SrNi5As3 (Cmcm) | r2SCAN meta-GGA | interband ε2 (3 eV): 7.5 | interband ε2 (5 eV): 7.2
La4N2S (C2/m) | r2SCAN meta-GGA | interband ε2 (3 eV): 4.8 | interband ε2 (5 eV): 7.8